{"compound": "clean, distorted cubic TaN(100) surface", "system": "surface Ta atom (bonded to 5 N, and to Cl of the adsorbate; 0.7 Å below the adsorbate-free surface's top heavy atom; one of 2 alike) beside intact adsorbed MoO2Cl2, coverage 0.65 per nm²", "method": "RPBE ΔSCF on r2SCAN+rVV10 geometries", "remark": "its lab check passed, but had no case like this; the thin slab distorts; the surface is metastable, as it has a lower form; the slab is probably too thin, so it may be 0.4 eV off", "tantalum 4f7/2 core-electron binding energy shift (ΔCEBE) from the same level in the substrate [eV]": 0.05}